Computed values

r2SCAN predicts that intermetallic SrMg4Ga2 (Cmmm) has a magnetic moment per atom of 0.00 μB/atom.
r2SCAN predicts that MgRu2Si2 (I4/mmm) has a magnetic moment per atom of 0.00 μB/atom.
HSE06 predicts that the rubidium copper hafnium telluride RbCuHfTe3 (P2_1/m) has a magnetic moment per atom of 0.00 μB/atom.
r2SCAN+rVV10 predicts that SrPtSn (Pnma) has a magnetic moment per atom of 0.00 μB/atom.